Simulation summary

monoclinic HfO2, technetium substitutional on hafnium, net spin 2 μB at charge -1 and 1 μB at charge -2 | DFT-HSE06 (remark: such values missed their lab check) | ΔE_rel at q = -1, initial geometry q = -2 0.88 eV | HR factor, q = -1, starting at the q = -2 geometry 18 | effective phonon energy at charge -1, -1/-2 configuration coordinate 41 meV | ΔE_rel at q = -2, initial geometry q = -1 0.81 eV | HR factor, q = -2, starting at the q = -1 geometry 17 | effective phonon energy at charge -2, -1/-2 configuration coordinate 38 meV